Computed values

r2SCAN-D4//PBE0-D3(BJ) predicts that the gas-phase reaction InMe2(NSi2H6) → InMe2 + NSi2H6 (NSi2H6: disilylamido) (remark: not checked against measurements) has a bond dissociation enthalpy at 298 K of 334.5 kJ/mol. r2SCAN-D4//PBE0-D3(BJ) gives the gas-phase reaction Ti(NMe2)3(hfac) → Ti(NMe2)3 + hfac (hfac: hexafluoroacetylacetonato) (remark: not checked against measurements) a bond dissociation enthalpy at 298 K of 476.3 kJ/mol. ωB97M(2)//PBE0-D3(BJ) predicts that the gas-phase reaction HfCl(OH)3 → HfCl(OH)2 + OH (remark: not checked against measurements) has a bond dissociation enthalpy at 298 K of 543.5 kJ/mol. r2SCAN-D4//PBE0-D3(BJ) gives the gas-phase reaction PbF3 → PbF2 + F a bond dissociation enthalpy at 298 K of 169.2 kJ/mol. CCSD(T)//PBE0-D3(BJ) predicts that the gas-phase reaction Ni(CO)3(PH3) → Ni(CO)2(PH3) + CO (remark: the program warned about an electronic state) has a bond dissociation enthalpy at 298 K of 130.3 kJ/mol. ωB97M(2)//PBE0-D3(BJ) gives the gas-phase reaction SeMe(iPr) → SeMe + iPr a bond dissociation enthalpy at 298 K of 258.6 kJ/mol. CCSD(T)//PBE0-D3(BJ) predicts that the gas-phase reaction FeCpCl(CO)2 → FeCp(CO)2 + Cl (remark: a large T1 diagnostic) has a bond dissociation enthalpy at 298 K of 299.6 kJ/mol. ωB97M(2)//PBE0-D3(BJ) gives the gas-phase reaction BMe2(NiPr2) → BMe2 + NiPr2 (remark: not checked against measurements) a bond dissociation enthalpy at 298 K of 505.6 kJ/mol. ωB97M(2)//PBE0-D3(BJ) predicts that the gas-phase reaction IrCp(C2H4)2 → Ir(C2H4)2 + Cp (remark: not checked against measurements; far from the other functionals) has a bond dissociation enthalpy at 298 K of 399.8 kJ/mol. PBE0-D3(BJ) gives the gas-phase reaction SiH2(OMe2) → SiH2 + Me2O (remark: not checked against measurements) a bond dissociation enthalpy at 298 K of 89.1 kJ/mol and a reaction entropy at 298 K and 1 bar of 137 J/(mol K). PBE0-D3(BJ) predicts that the gas-phase reaction AgCl(NH3) → AgCl + NH3 (remark: not checked against measurements) has a bond dissociation enthalpy at 298 K of 124.2 kJ/mol and a reaction entropy at 298 K and 1 bar of 136 J/(mol K). ωB97M-V//PBE0-D3(BJ) gives the gas-phase reaction GaMe2(OSiMe3) → GaMe2 + OSiMe3 (remark: not checked against measurements) a bond dissociation enthalpy at 298 K of 469.1 kJ/mol, a Gibbs energy of reaction at 298 K and 1 bar of 419 kJ/mol, a Gibbs energy of reaction at 500 K and 1 bar of 382 kJ/mol and a Gibbs energy of reaction at 700 K and 1 bar of 346 kJ/mol. ωB97M-V//PBE0-D3(BJ) predicts that the gas-phase reaction GaH2(OMe) → GaH(OMe) + H (remark: not checked against measurements) has a bond dissociation enthalpy at 298 K of 332.6 kJ/mol, a Gibbs energy of reaction at 298 K and 1 bar of 297 kJ/mol, a Gibbs energy of reaction at 500 K and 1 bar of 273 kJ/mol and a Gibbs energy of reaction at 700 K and 1 bar of 248 kJ/mol. r2SCAN-D4//PBE0-D3(BJ) predicts that the gas-phase reaction HfCpMe3 → HfCpMe2 + Me (remark: not checked against measurements) has a bond dissociation enthalpy at 298 K of 307.8 kJ/mol. ωB97M(2)//PBE0-D3(BJ) predicts that the gas-phase reaction BiH2(OMe) → BiH2 + OMe (remark: not checked against measurements) has a bond dissociation enthalpy at 298 K of 233.9 kJ/mol. ωB97M-V//PBE0-D3(BJ) predicts that the gas-phase reaction SeCl(OMe) → SeCl + OMe (remark: not checked against measurements) has a bond dissociation enthalpy at 298 K of 221.7 kJ/mol, a Gibbs energy of reaction at 298 K and 1 bar of 178 kJ/mol, a Gibbs energy of reaction at 500 K and 1 bar of 148 kJ/mol and a Gibbs energy of reaction at 700 K and 1 bar of 118 kJ/mol. PBE0-D3(BJ) gives the gas-phase reaction Zn(nBu)Cl → ZnCl + nBu (remark: the same calculation in ωB97M-V missed its lab check) a bond dissociation enthalpy at 298 K of 281.1 kJ/mol and a reaction entropy at 298 K and 1 bar of 170 J/(mol K). r2SCAN-D4//PBE0-D3(BJ) gives the gas-phase reaction TaH3 → TaH2 + H (remark: not checked against measurements; spin-orbit coupling is treated only roughly) a bond dissociation enthalpy at 298 K of 304.5 kJ/mol. CCSD(T)//PBE0-D3(BJ) predicts that the gas-phase reaction PCl2Br → PCl2 + Br has a bond dissociation enthalpy at 298 K of 250.2 kJ/mol. CCSD(T)//PBE0-D3(BJ) predicts that the gas-phase reaction NbF4(OMe) → NbF4 + OMe (remark: not checked against measurements) has a bond dissociation enthalpy at 298 K of 384.7 kJ/mol. ωB97M(2)//PBE0-D3(BJ) gives the gas-phase reaction GaH2(iPr) → GaH2 + iPr (remark: not checked against measurements) a bond dissociation enthalpy at 298 K of 283.6 kJ/mol. ωB97M-V//PBE0-D3(BJ) predicts that the gas-phase reaction In(acnac)3 → In(acnac)2 + acnac (acnac: 4-methylamino-3-penten-2-onato) (remark: not checked against measurements) has a bond dissociation enthalpy at 298 K of 367.2 kJ/mol, a Gibbs energy of reaction at 298 K and 1 bar of 296 kJ/mol, a Gibbs energy of reaction at 500 K and 1 bar of 247 kJ/mol and a Gibbs energy of reaction at 700 K and 1 bar of 200 kJ/mol. CCSD(T)//PBE0-D3(BJ) predicts that the gas-phase reaction InMe3(thf) → InMe3 + THF (thf: tetrahydrofuran) has a bond dissociation enthalpy at 298 K of 60.0 kJ/mol. ωB97M-V//PBE0-D3(BJ) predicts that the gas-phase reaction BCl3(NH3) → BCl3 + NH3 (remark: this method missed its lab check) has a bond dissociation enthalpy at 298 K of 100.4 kJ/mol, a Gibbs energy of reaction at 298 K and 1 bar of 55 kJ/mol, a Gibbs energy of reaction at 500 K and 1 bar of 25 kJ/mol and a Gibbs energy of reaction at 700 K and 1 bar of -5 kJ/mol.